Calculated properties

With r²SCAN+rVV10, we obtain for Ba2CaGa2N4 in Pnna, orthorhombic a shear modulus of elasticity of 35 GPa and an elastic modulus (E) of 92 GPa.